When a Ta atom occupying a Cd lattice site in zinc-blende CdTe (space group F-43m, cubic) is calculated with DD-RSH-CAM, the ZPL energy for electron capture by the +2 charge state is 1.48 eV, the lattice reorganization energy λ (e⁻ capture, initial q = +2) is 0.22 eV, the average phonon energy ⟨ħω⟩ for electron trapping at a defect of charge +2 is 17 meV, the lower-bound estimate of the Huang–Rhys parameter S for electron trapping in charge state +2 is 12.7, the classical CC-diagram barrier to nonradiative electron trapping by a defect of charge +2 is 1.86 eV and the peak photon energy emitted if electron capture by the +2 charge state is radiative is 1.27 eV.